Calculated properties

Calculations on a Pca2_1 HfO$_2$ (100) slab in vacuum (6 cation layers) (polar axis: c, adsorbed NH$_3$: 2 per face, cell area: 25 Å²) with HSE06 on r²SCAN+rVV10 geometries (remark: not checked against measurements; the lowest empty level may be a vacuum state; it may have no barrier to the lower form; sensitive to the arrangement of H; only metastable; the k-mesh can miss a band edge) yield a mean of the top- and bottom-surface EAs of 0.61 eV and a calculated energy gap (counting any surface states) of 4.4 eV. Calculations on a free-standing (010) film of 6 cation layers cut from antipolar orthorhombic (Pbca) Hf0.5Zr0.5O2 (indexed on a 10.0 × 5.2 × 5.1 Å cell, Hf and Zr in alternate planes, with 2 × (O replaced by NH) on each face per 51 Å² cell) with r²SCAN+rVV10 (remark: not checked against measurements; sensitive to the arrangement of H; the k-mesh can miss a band edge) yield a bulk-based electron affinity of the surface with the higher vacuum level of 3.41 eV and an electron affinity E$_{vac}$ − E$_C$ (bulk E$_C$, lower of the two faces' vacuum levels) of 3.25 eV.